Computed values

With DFT-PBEsol, we obtain for Mg<sub>2</sub>ZrTiO<sub>6</sub> (space group P4/mmm) a formation energy of -2.55 eV per atom. With DFT-PBEsol, we obtain for ErYAgCd (space group F-43m) a formation energy of -0.38 eV per atom. Calculations on MgZn<sub>3</sub>S<sub>4</sub> (space group Cm) with MACE-MPA-0 (machine-learned potential) yield a formation energy of -0.96 eV per atom. With AM05, we obtain for Fe2Co2PdNi (space group P4/mmm) (remark: doubtful: it includes the strain energy of another functional's geometry) a formation energy of 0.08 eV per atom. With DFT (LDA), we obtain for BeSnAs<sub>2</sub> (space group R3m) a formation energy of -0.06 eV per atom. Calculations on BaNiSe2 (space group R-3m) with DFT-PBEsol yield a formation energy of -0.80 eV per atom. Calculations on CuBiNF (space group P3m1) with rev-vdW-DF2 yield a formation energy of -0.28 eV per atom. Calculations on Ti<sub>3</sub>SiGe<sub>4</sub> (space group P-43m) with MACE-MPA-0 (machine-learned potential) yield a formation energy of 0.48 eV per atom. Calculations on Na2Nb2O3Se3 (space group R3) with SevenNet-l3i5 (machine-learned potential) yield a formation energy of -1.44 eV per atom. With DFT (LDA), we obtain for gallium antimonate (space group P3<sub>1</sub>21) a formation energy of -1.68 eV per atom. Calculations on CoCuAl2 (space group P4/mmm) with WC yield a formation energy of -0.40 eV per atom. Calculations on SnSi<sub>5</sub>Ge<sub>6</sub> (space group Pmm2) with PET-OMat-S (machine-learned potential) yield a formation energy of 0.05 eV per atom.